{"compound": "AgAl3As2Te2", "space_group": "P-4m2", "method": "time-dependent r2SCAN", "main peak of electron energy loss by TDDFT [eV]": 15.2}
{"compound": "PbCu2SiS4", "space_group": "P3221", "method": "time-dependent r2SCAN", "main peak of electron energy loss by TDDFT [eV]": 19.0}
{"compound": "Bi3RuO7", "space_group": "C2221", "method": "time-dependent r2SCAN", "main peak of electron energy loss by TDDFT [eV]": 20.5}
{"compound": "LiScS2", "space_group": "R-3m", "method": "time-dependent r2SCAN", "main peak of electron energy loss by TDDFT [eV]": 19.6}